Calculated properties

A neutral Mo monovacancy (site 1 of 2) in NbMo3S8 [P-6m2] (pure-element reservoirs, 36-atom supercell) was studied in GGA-PBE (remark: doubtful: it includes the strain energy of another functional's geometry), where its defect formation energy equals 6.7 eV.
Within r²SCAN, a neutral S-on-P antisite in KLi2PS4 [I-42m] (pure-element reservoirs, 32-atom supercell) is found to have a defect formation energy of 3.9 eV.
Within GGA-PBE, a neutral Ge vacancy (site 1 of 5) in SiGe [Cm] (30-atom cell, Ge-rich) is found to have a defect formation energy of 2.9 eV.
A neutral Tl monovacancy in Tl3SbS3 [R3m] (pure-element reservoirs, 28-atom supercell) was studied in GGA-PBEsol, where its defect formation energy equals 1.4 eV.
Within PET-OMat-S (machine-learned potential), a neutral Si-on-Ge antisite (site 4 of 15) in SiGe15 [P3m1] (48-atom supercell, Ge-rich conditions) is found to have a defect formation energy of -0.1 eV.
A neutral N monovacancy (site 3 of 5) in TaHf5CN5 [P3m1] (pure-element reservoirs, 36-atom supercell) was studied in r²SCAN (remark: doubtful), where its defect formation energy equals 3.3 eV.
Within PET-MAD-S 1.6 (machine-learned potential), a neutral Se-on-Pt antisite (site 1 of 4) in Pt4SSe3Te4 [P3m1] (pure-element reservoirs, 36-atom supercell) (remark: doubtful: it includes the strain energy of another functional's geometry) is found to have a defect formation energy of 2.1 eV.
Within MACE-MPA-0 (machine-learned potential), a neutral Ti vacancy in TiTaO4 [Cmmm] (24-atom cell, from the pure elements) is found to have a defect formation energy of 3.4 eV.
A neutral N monovacancy (site 3 of 4) in YSc2N3 [C2/m] (pure-element reservoirs, 24-atom supercell) was studied in r²SCAN, where its defect formation energy equals 4.0 eV.
Within r²SCAN, a neutral Si monovacancy (next to 1 C) in CSi3 [P3m1] (36-atom supercell, Si-rich conditions) is found to have a defect formation energy of -0.7 eV.
Within r²SCAN, a neutral Mn monovacancy in LiMnNbO4 [P4_322] (pure-element reservoirs, 28-atom supercell) (remark: doubtful: it includes the strain energy of another functional's geometry) is found to have a defect formation energy of 3.7 eV.
Within GGA-PBEsol, a neutral Te monovacancy in rock-salt PbTe [Fm-3m] (32-atom supercell, Te-rich conditions) is found to have a defect formation energy of 2.0 eV.